Calculated properties

Calculations on the C_Si defect in β-trisilicon tetranitride (charge -1, spin 1/2, about C1 symmetry, nucleus: N with 2 Si at 1.62 to 1.63 Å, 2.43 Å from the atom with the most spin) with HSE06 (remark: this charge is never the stable one) yield a principal ¹⁴N hyperfine value (smallest in size) of 19.2 MHz, a principal ¹⁴N hyperfine value (middle in size) of 19.3 MHz, a principal ¹⁴N hyperfine value (largest in size) of 24.7 MHz and a core-polarization part of the isotropic ¹⁴N hyperfine coupling of -1.18 MHz.